Simulation summary

With r2SCAN meta-GGA, we obtain for moganite (SiO2) [C2/c, monoclinic] (under biaxial strain of +1% in the (010) plane) a longest distance from O to its first shell of neighbours of 1.621 Å and a strain normal to the (010) plane of 0.066 %.
Calculations on tetragonal In4AuCuSc6 [I4/mmm, tetragonal] with DFT (PBEsol) yield a calculated band gap of 0.00 eV.
With PET-OMat-S (machine-learned potential), we obtain for MgCN2 [Pnma] (at 1.5 GPa) a volume of 10.7 Å³/atom.
With DFT (PBEsol), we obtain for cubic Ga3Y [Pm-3m, cubic] a volume of 18.6 Å³/atom.
Calculations on tetragonal AuMoZrHf [P4mm, tetragonal] with SevenNet-0 (machine-learned potential) (remark: doubtful: it relaxed to a cell whose proportions differ from the given one's by over 8%) yield a shear modulus (Hill average) of 24.67 GPa, a Young's modulus (Hill average) of 70.42 GPa, an elastic constant C11 of 204.2 GPa, an elastic constant C12 of 148.9 GPa, an elastic constant C13 of 142.9 GPa and an elastic constant C33 of 181.8 GPa.
Calculations on monoclinic Th3S3H3IBr2 [Cm, monoclinic] with r2SCAN+rVV10 yield a calculated band gap of 3.37 eV.
Calculations on Ge3Se5O [P1] with HSE06 hybrid DFT yield a mean distance from Se to its 2 nearest neighbours of 2.381 Å.
Calculations on zinc-blende GaSb [F-43m] (+0.8% biaxial strain in the (111) plane) with r2SCAN meta-GGA yield a volume of 29.2 Å³/atom.